Simulation summary

crystal	space group	theory	mean distance from Ti to its 3 nearest neighbours [Å]	mean distance from Zr to its 3 nearest neighbours [Å]
monoclinic Zr₄Ti₂O₃	C2/m	r²SCAN	2.233	2.289